Simulation summary

According to r²SCAN, monoclinic ReO2 in P21/c has a second-order elastic constant C44 of 183 GPa, a second-order elastic constant C55 of 117 GPa, a second-order elastic constant C66 of 247 GPa, a second-order elastic constant C15 of 32.3 GPa, a second-order elastic constant C25 of -42.8 GPa and a second-order elastic constant C35 of 35.1 GPa. At the r²SCAN level, SmMgIn in P-62m shows a distance between the nearest magnesium and indium atoms of 2.95 Å and a distance between the nearest samarium and indium atoms of 3.27 Å. According to r2SCAN+rVV10, Ca2ZnBi2 in Cmc21 has a second-order elastic constant C11 of 93.3 GPa, a second-order elastic constant C12 of 33.0 GPa, a second-order elastic constant C13 of 26.7 GPa, a second-order elastic constant C22 of 71.6 GPa, a second-order elastic constant C23 of 22.2 GPa and a second-order elastic constant C33 of 35.7 GPa. At the r²SCAN level, MoMn2GaN in P4/mmm shows an incompressibility of 161 GPa.